Simulation summary

| Formula | Case | Functional | Remark | Result |
|---|---|---|---|---|
| amorphous HfO₂ with 6.7 OH/nm² | reaction O-H* + Hf(NMe2)4 → O-Hf(NMe2)3* + HNMe2 (Hf(NMe2)4 = tetrakis(dimethylamido)hafnium) at a full inhibitor layer of pivalic acid (bound by tBuCOOH + OH* → C5H9O2* + H2O; 3.3 per nm²), A = 1.19 nm² per cell | HSE06-D3(BJ)//r2SCAN+rVV10 | not checked against measurements; a surface atom is drawn up, over an unknown barrier; an unconfirmed saddle; one patch of a glass that a learned potential made | E_TS − E(separated reactants) 1.90 eV; surface reaction barrier starting from the adsorbed state 2.57 eV; shift of the transition-state energy by the inhibitor, inhibited less uninhibited surface, each at its best site 3.96 eV |
| the gas-phase dissociative ionization e⁻ + GeH3(SiMe3) → GeH2(SiMe3) + H⁺ + 2 e⁻ | - | ωB97M-V//ωB97X-D3(BJ) | not checked against measurements | thermodynamic threshold energy at 0 K 16.87 eV |